Calculated properties

Formula & Space group & Method & Remark & Energy of mixing from Na2SeO4 and Na2SO4 in the Fddd structure [meV/atom] \\
\hline
Na4SeSO8 & F222 & PBEsol+D3(BJ) & doubtful: it includes the strain energy of another functional's geometry & 3.337 \\